Computed values

compound  space group  theory  result
HgIn2Se2Te2  C2, No. 5  DFT-LDA  calculated band gap 0.33 eV
V7Ir  I4/mmm, No. 139  r2SCAN meta-GGA  atomic volume 13.2 A^3/atom